In2PSb (P3m1)
functional: WC
remark: doubtful: it includes the strain energy of another functional's geometry
ΔE_f: -0.09 eV per atom

Nb3WSi2C6 (P3m1, No. 156)
functional: MACE-MPA-0 (machine-learned potential)
ΔE_f: 0.09 eV per atom

Ba8Cd3Cu3Zn2 (P1)
functional: DFT-PBEsol
ΔE_f: -0.11 eV per atom

Sc4InSeS2 (P2/m, No. 10)
functional: vdW-DF2
ΔE_f: -1.39 eV per atom

YCuSi (P63/mmc, No. 194)
functional: DFT-HSE06
ΔE_f: -0.75 eV per atom

In2Sn (Fm-3m, No. 225)
functional: rSCAN
remark: doubtful: it includes the strain energy of another functional's geometry
ΔE_f: 0.06 eV per atom

Al3SbAs2 (P-3m1, No. 164)
functional: RPA@r²SCAN
ΔE_f: -0.23 eV per atom

RuCo4Al5 (P4/mmm, No. 123)
functional: DFT-r2SCAN
ΔE_f: -0.57 eV per atom